Simulation summary

crystal, space group, case, theory, remark, result
platinum monoboride (PtB), R-3m, Al at an interstitial site, DFT (r2SCAN), with the framework broken, E_bind (single Al interstitial) -0.04 eV
HfZr5C4, C2/m, interstitial Al, DFT (r2SCAN), -, E_bind (single Al interstitial) -2.27 eV; voltage on addition of one Al atom -0.76 V; volume change on inserting one Al atom 19.2 Å³; net cell magnetic moment change ΔM for one added Al atom 0.00 μB
NiCu15, P-6m2, Al at an interstitial site, DFT (r2SCAN), "with one Cu atom pushed out of its site, with the framework broken", E_bind (single Al interstitial) -2.31 eV
Zr4N3, C2/m, Al at an interstitial site, DFT (r2SCAN), -, E_bind (single Al interstitial) -3.80 eV; voltage on addition of one Al atom -1.27 V; volume change on inserting one Al atom 17.5 Å³; net cell magnetic moment change ΔM for one added Al atom 0.00 μB